Ag2Cr2SnS6 (space group C2/m) / r²SCAN / largest phonon frequency in the Brillouin zone 402 cm^-1 / frequency of the uppermost LO branch as q → 0 402 cm^-1 / average phonon wavenumber 217 cm^-1 / Debye characteristic temperature from the first moment of the phonon spectrum 417 K / maximum phonon gap width Δω_max 8 cm^-1 / vibrational energy at 0 K 40.4 meV/atom